Computed values

Compound & Symmetry & Functional & Result \\
\hline
Rb2CeSc2Se6 & C2/m & r2SCAN+rVV10 & energy separation ΔE to the next valence band 0.00 eV \\
MgIrSn4 & I4/mcm & r2SCAN & bulk modulus 73 GPa \\
CoPt2Te6 & P-31m & r2SCAN+rVV10 & Vzz(Co) 2.30 ×10²¹ V/m²; ηQ(Co) 0.00; magnitude of CQ(Co) 23.4 MHz; position of the highest-frequency peak in the cobalt NQR spectrum 5.01 MHz; Vzz(Te) -17.5 ×10²¹ V/m²; ηQ(Te) 0.06 \\
C16H28N6O16U2 & P-1 & r2SCAN+rVV10 & net spin moment 0.00 μB per atom \\
CsLa2Ag3S5 & Cmcm & r2SCAN+rVV10 shifted to the HSE06 gap & real part of the refractive index for E ∥ a at 589 nm 2.62; refractive index along the b axis at 589 nm 2.57; index of refraction along c at a wavelength of 589 nm 2.69 \\
V5WCr6 & Cmmm & r2SCAN & average Bader charge of V 0.52 e; average Bader charge of W -0.81 e; average Bader charge of Cr -0.30 e \\
Ti3Mn5B2 & P4/mbm & r2SCAN & per-atom electron population of the occupied Ti(3d) states 2.9; occupied Ti 3d band center relative to the Fermi level -1.82 eV; per-atom electron population of the occupied Mn(3d) states 5.8; occupied Mn 3d band center relative to the Fermi level -2.35 eV; per-atom electron population of the occupied B(2p) states 2.8; occupied B 2p band center relative to the Fermi level -3.78 eV \\
CaCd5O6 & C2/m & r2SCAN & me*[010] 0.22 m0; effective mass of electrons in the plane perpendicular to that direction 0.21 m0 \\